Computed values

According to r²SCAN, an O atom (bonded to 1 In and 2 Ga; 3.26 Å from the defect) at an O vacancy (charge +2; the missing O was bonded to 1 In, 1 Ga and 2 Zn; nearest metals Zn at 2.1 Å, In at 2.2 Å, Zn at 2.3 Å, Ga at 2.6 Å and Ga at 3.6 Å) in amorphous InGaZnO4 (cooled at 3 K/ps) (remark: such values missed their lab check; a learned potential made the glass; includes a lasting rearrangement of the glass) has a NQCC C_Q for ¹⁷O of 6.43 MHz and a η (EFG) of 0.52. At the LAK on r2SCAN geometries level, an O atom (of a hydroxyl; neighbours Ga at 1.92 Å (which has 3 O), In at 2.32 Å (6 O), In at 2.34 Å (6 O); H at 0.970 Å; 0.97 Å from the defect) at an O vacancy holding two H (charge +2; as one H on metal and a hydroxyl; the missing O was bonded to 2 In and 2 Ga; nearest metals Ga at 2.0 Å, In at 2.2 Å, Ga at 2.2 Å, In at 2.7 Å and Ga at 3.4 Å) in amorphous In-Ga oxide (In:Ga = 3:1) (remark: such values missed their lab check; a learned potential made the glass) shows a NQCC C_Q for ¹⁷O of -6.54 MHz and a η (EFG) of 0.64. At the r²SCAN level, an O atom (bonded to 2 In, 1 Ga and 1 Zn; 2.79 Å from the defect) at interstitial H (charge -1; as H on metal; nearest metals In at 1.8 Å, In at 2.1 Å, Zn at 2.6 Å, Ga at 3.1 Å and In at 3.2 Å) in a-InGaZnO (In:Ga:Zn = 3:1:2) (remark: such values missed their lab check; a learned potential made the glass; usually not the lowest form at this charge) shows a NQCC C_Q for ¹⁷O of -2.17 MHz and a η (EFG) of 0.33. At the HSE06 on r2SCAN geometries level, an O atom (bonded to 3 In; 3.77 Å from the defect) at interstitial H (charge +1; as a hydroxyl; nearest metals Zn at 2.2 Å, In at 2.5 Å, In at 2.6 Å, In at 2.7 Å and In at 2.9 Å) in amorphous In-Ga-Zn oxide (In:Ga:Zn = 10:1:1) (remark: such values missed their lab check; a learned potential made the glass) shows a NQCC C_Q for ¹⁷O of 2.44 MHz. According to LAK on r2SCAN geometries, an O atom (bonded to 1 In and 2 Ga at 1.88 to 2.11 Å) in amorphous In-Ga-Zn oxide (In:Ga:Zn = 1:4:1) (defect-free, quenched sample 2) (remark: such values missed their lab check; a learned potential made the glass) has a NQCC C_Q for ¹⁷O of 4.72 MHz. According to HSE06 on r2SCAN geometries, an O atom (bonded to 2 In and 1 Zn; 2.70 Å from the defect) at an O vacancy holding two H (charge 0; as two H on metals; the missing O was bonded to 3 In and 1 Ga; nearest metals Ga at 1.8 Å, In at 2.3 Å, In at 2.7 Å, In at 2.7 Å and In at 3.4 Å) in amorphous In-Ga-Zn oxide (In:Ga:Zn = 3:1:1) (remark: such values missed their lab check; a learned potential made the glass) has a NQCC C_Q for ¹⁷O of 6.18 MHz. At the r²SCAN level, an O atom (bonded to 2 In and 1 Ga at 1.91 to 2.23 Å) in a-InGaO (In:Ga = 1:2) (defect-free, quenched sample 1) (remark: such values missed their lab check; a learned potential made the glass) shows a NQCC C_Q for ¹⁷O of 4.94 MHz and a η (EFG) of 0.40. According to r²SCAN, an O atom (neighbours Zn at 1.88 Å (which has 3 O), Zn at 1.98 Å (4 O), Zn at 2.07 Å (4 O), In at 2.17 Å (6 O); 3.48 Å from the defect) at an O vacancy holding one H (charge -1; as H on metal; the missing O was bonded to 2 In and 2 Zn; nearest metals In at 1.7 Å, Zn at 1.9 Å, Zn at 2.0 Å, Zn at 2.6 Å and Zn at 3.3 Å) in a-InGaZnO (In:Ga:Zn = 1:1:2) (remark: such values missed their lab check; a learned potential made the glass; it may ionize in a larger cell; metals trap two of the electrons, and in HSE06 such forms are almost never as stable as charge +1; includes a lasting rearrangement of the glass) has a NQCC C_Q for ¹⁷O of 1.94 MHz and a η (EFG) of 0.43. According to HSE06 on r2SCAN geometries, an O atom (bonded to 1 In and 3 Ga at 1.85 to 2.58 Å) in a-InGaO (In:Ga = 1:1) (defect-free, quenched sample 2) (remark: such values missed their lab check; a learned potential made the glass) has a NQCC C_Q for ¹⁷O of -4.49 MHz. According to HSE06 on r2SCAN geometries, an O atom (bonded to 2 In and 2 Zn; 3.20 Å from the defect) at an O vacancy (charge +2; the missing O was bonded to 2 In and 2 Zn; nearest metals In at 2.2 Å, Zn at 2.3 Å, Zn at 2.4 Å, In at 2.5 Å and In at 3.4 Å) in amorphous In-Ga-Zn oxide (In:Ga:Zn = 4:2:3) (remark: such values missed their lab check; a learned potential made the glass) has a NQCC C_Q for ¹⁷O of 2.91 MHz. At the LAK on r2SCAN geometries level, an O atom (bonded to 2 Ga and 1 Zn at 1.81 to 1.91 Å) in a-GaZnO (Ga:Zn = 1:1) (defect-free, quenched sample 1) (remark: such values missed their lab check; a learned potential made the glass) shows a NQCC C_Q for ¹⁷O of 5.32 MHz. According to HSE06 on r2SCAN geometries, an O atom (bonded to 2 In and 1 Zn; to 3 In and 1 Zn without the defect; 1.77 Å from the defect) at an O vacancy (charge +2; the missing O was bonded to 2 In and 1 Zn; nearest metals In at 1.9 Å, Zn at 2.0 Å, In at 2.2 Å, In at 3.0 Å and In at 3.2 Å) in a-InZnO (In:Zn = 5:1) (remark: such values missed their lab check; a learned potential made the glass; the structure isn't a minimum in HSE06) has a NQCC C_Q for ¹⁷O of -4.71 MHz. At the HSE06 on r2SCAN geometries level, an O atom (of a hydroxyl; neighbours Ga at 1.87 Å (which has 4 O), Ga at 1.89 Å (4 O); H at 0.975 Å; 0.98 Å from the defect) at an O vacancy holding two H (charge +2; as one H on metal and a hydroxyl; the missing O was bonded to 3 Ga; nearest metals Ga at 1.8 Å, Ga at 1.9 Å, Ga at 2.4 Å, Ga at 3.1 Å and Ga at 3.5 Å) in amorphous Ga2O3 (remark: such values missed their lab check; a learned potential made the glass; the sign means little, as η is near 1) shows a NQCC C_Q for ¹⁷O of 5.69 MHz and a η (EFG) of 0.91. According to HSE06 on r2SCAN geometries, an O atom (bonded to 3 Ga at 1.83 to 2.03 Å) in a-GaZnO (Ga:Zn = 2:1) (defect-free, quenched sample 2) (remark: such values missed their lab check; a learned potential made the glass) has a NQCC C_Q for ¹⁷O of 6.16 MHz. According to LAK on r2SCAN geometries, an O atom (bonded to 1 Ga and 3 Zn; 3.54 Å from the defect) at an O vacancy (charge +2; the missing O was bonded to 1 Ga and 3 Zn; nearest metals Ga at 2.1 Å, Zn at 2.4 Å, Zn at 2.4 Å, Zn at 2.6 Å and Zn at 2.9 Å) in amorphous In-Ga-Zn oxide (In:Ga:Zn = 1:3:6) (remark: such values missed their lab check; a learned potential made the glass; includes a lasting rearrangement of the glass) has a NQCC C_Q for ¹⁷O of 3.15 MHz. At the r2SCAN with semicore states level, an O atom (bonded to 3 In at 2.03 to 2.18 Å) in am-In2O3 (defect-free, quenched sample 2) (remark: such values missed their lab check; a learned potential made the glass) shows a NQCC C_Q for ¹⁷O of 6.01 MHz. According to r²SCAN, an O atom (bonded to 2 In and 1 Ga; 3.45 Å from the defect) at an O vacancy holding two H (charge +2; as one H on metal and a hydroxyl; the missing O was bonded to 2 In and 1 Ga; nearest metals Ga at 1.9 Å, In at 2.1 Å, In at 2.2 Å, Ga at 3.2 Å and Ga at 3.2 Å) in a-InGaZnO (In:Ga:Zn = 1:3:2) (remark: such values missed their lab check; a learned potential made the glass) has a NQCC C_Q for ¹⁷O of 4.02 MHz and a η (EFG) of 0.49. According to HSE06 on r2SCAN geometries, an O atom (bonded to 2 Ga and 1 Zn; to 3 Ga and 1 Zn without the defect; 1.91 Å from the defect) at an O vacancy holding one H (charge +1; as H on metal; the missing O was bonded to 3 Ga; nearest metals Ga at 1.7 Å, Ga at 1.8 Å, Ga at 2.2 Å, Ga at 3.5 Å and Ga at 3.5 Å) in a-GaZnO (Ga:Zn = 5:1) (remark: such values missed their lab check; a learned potential made the glass) has a NQCC C_Q for ¹⁷O of 5.74 MHz. At the HSE06 on r2SCAN geometries level, an O atom (bonded to 3 In and 1 Zn; 3.76 Å from the defect) at interstitial H (charge -1; as a hydroxyl; nearest metals In at 2.4 Å, Zn at 2.5 Å, In at 2.6 Å, Zn at 2.6 Å and Ga at 3.5 Å) in a-InGaZnO (In:Ga:Zn = 1:1:4) (remark: such values missed their lab check; a learned potential made the glass; it may ionize in a larger cell; metals trap two of the electrons, and in HSE06 such forms are almost never as stable as charge +1) shows a NQCC C_Q for ¹⁷O of -2.66 MHz. According to HSE06 on r2SCAN geometries, an O atom (bonded to 2 In and 2 Zn; 3.56 Å from the defect) at an O vacancy (charge +2; the missing O was bonded to 2 In and 2 Zn; nearest metals In at 2.2 Å, Zn at 2.3 Å, Zn at 2.4 Å, In at 2.6 Å and Zn at 3.4 Å) in a-InZnO (In:Zn = 1:2) (remark: such values missed their lab check; a learned potential made the glass; includes a lasting rearrangement of the glass) has a NQCC C_Q for ¹⁷O of 2.09 MHz. According to HSE06 on r2SCAN geometries, an O atom (bonded to 2 In and 2 Ga at 1.80 to 2.29 Å) in a-InGaZnO (In:Ga:Zn = 2:2:1) (defect-free, quenched sample 4) (remark: such values missed their lab check; a learned potential made the glass) has a NQCC C_Q for ¹⁷O of -3.82 MHz. At the LAK on r2SCAN geometries level, an O atom (bonded to 2 In and 1 Ga; 3.77 Å from the defect) at interstitial H (charge -1; as a hydroxyl; nearest metals Ga at 2.4 Å, In at 2.5 Å, In at 2.6 Å, Zn at 2.7 Å and In at 3.0 Å) in a-InGaZnO (In:Ga:Zn = 2:1:1) (remark: such values missed their lab check; a learned potential made the glass; it may ionize in a larger cell; metals trap two of the electrons, and in HSE06 such forms are almost never as stable as charge +1) shows a NQCC C_Q for ¹⁷O of 3.69 MHz. According to LAK on r2SCAN geometries, an O atom (bonded to 4 Zn; 3.90 Å from the defect) at an O vacancy (charge +2; the missing O was bonded to 4 Zn; nearest metals Zn at 1.7 Å, Zn at 2.1 Å, Zn at 2.9 Å, Zn at 2.9 Å and Zn at 3.0 Å) in a-InZnO (In:Zn = 1:5) (remark: such values missed their lab check; a learned potential made the glass) has a NQCC C_Q for ¹⁷O of 1.81 MHz. According to HSE06 on r2SCAN geometries, an O atom (bonded to 1 In and 3 Zn; 3.59 Å from the defect) at interstitial H (charge -1; as a hydroxyl; nearest metals Zn at 2.4 Å, Zn at 2.4 Å, In at 2.5 Å, In at 2.6 Å and Zn at 3.4 Å) in amorphous In-Zn oxide (In:Zn = 1:3) (remark: such values missed their lab check; a learned potential made the glass; it may ionize in a larger cell; metals trap two of the electrons, and in HSE06 such forms are almost never as stable as charge +1) has a NQCC C_Q for ¹⁷O of -3.05 MHz.